{"compound": "C-type yttrium oxide", "system": "Au interstitial (Au_i), in the lowest-energy configuration along its migration path", "method": "PBEsol", "remark": "a rival form or path lies close; not checked against measurements", "ΔV_rel (q = -1, EF = EV) [Å^3]": 22.7, "relaxation volume for q = -1, EF at the CBM [Å^3]": 18.6}
{"compound": "Br/Rh(100) with 3.5 Br atoms nm⁻² adsorbed on the originally clean surface", "system": "reaction HBr(g) → Br(surface) + 1/2 H2(g), 1.15 nm² surface cell", "method": "RPBE//r²SCAN+rVV10", "remark": "r2SCAN+rVV10 missed its lab check", "cumulative average reaction energy up to this coverage, starting from zero [eV]": -1.35}
{"compound": "reaction SiN(C(CH3)(NCH(CH3)2))(CH(CH3)2)* → iPr-amd* + Si* on Ni/Si-terminated NiSi(010) (axes b < a < c)", "system": "iPr-amd: N,N'-diisopropylacetamidinate", "method": "optB88-vdW//rev-vdW-DF2", "remark": "not checked against measurements; the surface itself rearranges", "ΔE of reaction with adsorbates at infinite separation [eV]": -0.30}
{"compound": "the reactant complex of the gas-phase protolysis ReCl5 + HCOOH → Re(HCOO)Cl4 + HCl", "system": "triplet", "method": "ωB97M-V//ωB97X-D3(BJ) (ωB97X-V for some structures)", "remark": "not checked against measurements; strong spin-orbit coupling is left out", "enthalpy relative to the separated reactants at 298 K [kJ mol⁻¹]": -74.9}